Cs3Zr7BCl20 (R-3c), (0001) surface, ending in Cl over ZrCl7 (out of ZrCl12) and 3 Zr, from the bulk band edges / HSE06 / IP: 6.08 eV
α-GdB₃O₆, (010) surface, top layer 2 B, then 2 O, from the bulk band edges / HSE06 / IP: 8.44 eV
AgCdInSe₃ (silver cadmium indium selenide) (#8), (010) surface, top layer AgCdInSe₃, then AgCdInSe₃, from the bulk band edges / HSE06 / IP: 5.74 eV
calcite-type NiCO₃, (101̄4) surface, top layer O, then NiCO, from the bulk band edges / r²SCAN+U / IP: 7.45 eV
C-type Dy₂O₃, (201) surface, top layer O, then Dy, DyO₂, 2 O and O, from the bulk band edges / r2SCAN (remark: 4f levels left out) / IP: 6.13 eV
CaNbF₇ (calcium niobium fluoride) (#11), (111̄) surface, top layer F, then 3 F, from the bulk band edges / HSE06 / IP: 11.11 eV
BaPr2ZnO5 (I4/mcm), (101) surface, ending in half a plane of O over Pr, from the bulk band edges / r2SCAN (remark: 4f levels left out) / IP: 5.42 eV
SnB₂S₄ (#14), (110) surface, top layer SnB, then SnS, from the bulk band edges / r2SCAN / IP: 5.38 eV
Mg₂ZnMoN₄ (magnesium zinc molybdenum nitride) (#121), (112) surface, top layer N, then Mg₂ZnMo, from the bulk band edges / HSE06 / IP: 7.19 eV
K₄CdCl₆ (potassium cadmium chloride) (#167), (011̄2) surface, top layer half a layer of K, then Cl, from the bulk band edges / HSE06 / IP: 5.91 eV
CsCN₅ (#14), (102̄) surface, top layer half a layer of N, then N, from the bulk band edges / HSE06 / IP: 6.13 eV
antarcticite (CaCl₂·6H₂O), (101̄0) surface, top layer H, then ClH₂, from the bulk band edges / r²SCAN+rVV10 / IP: 7.07 eV
Pr(HF)(BF₄)₂F (#11), (100) surface, top layer F (out of F₃B), then F, B (out of FB), 2 F, F (out of FB), F₂B (out of F₃B) and Pr, from the bulk band edges / HSE06 (remark: 4f levels left out) / IP: 12.49 eV
rock salt NdN, (210) surface, top layer NdN, then NdN, from the bulk band edges / HSE06 (remark: 4f levels left out) / IP: 3.42 eV
melilite Sr₂CoGe₂O₇, (110) surface, top layer Sr, then 2 O, from the bulk band edges / HSE06 / IP: 4.95 eV
MgNb₂S₄ (magnesium niobium sulfide) (#58), (130) surface, top layer S, then S and 2 Nb, from the bulk band edges / HSE06 / IP: 4.84 eV